Mn2Th2C3 in C2/m, double counting: fixed, bands: r2scan, kelvin: 600 / r2SCAN+DMFT at 600 K with a fixed double counting, paramagnetic, with an assumed rate for phonons (remark: with mostly assumed scattering) / DMFT-calculated specific electrical resistance at 600 K: 141 μΩ cm / S(600 K) from paramagnetic DMFT: -12 μV/K
Co8Hf3Sc in R3m / r2SCAN+DMFT at 600 K with a fixed double counting, paramagnetic, with an assumed rate for phonons (remark: with mostly assumed scattering) / DMFT-calculated specific electrical resistance at 600 K: 63 μΩ cm / DMFT Seebeck coefficient at 600 K: -18.8 μV/K
CoZrGe in Pnma / r2SCAN+DMFT at 600 K with a fixed double counting, paramagnetic, with an assumed rate for phonons (remark: with mostly assumed scattering) / DMFT-calculated specific electrical resistance at 600 K: 126 μΩ cm / DMFT Seebeck coefficient at 600 K: 12.3 μV/K
ZnNi5Fe4 in Pmmm / r2SCAN+DMFT at 600 K with a fixed double counting, paramagnetic, with an assumed rate for phonons / DMFT-calculated specific electrical resistance at 600 K: 96 μΩ cm / S(600 K) from paramagnetic DMFT: -2 μV/K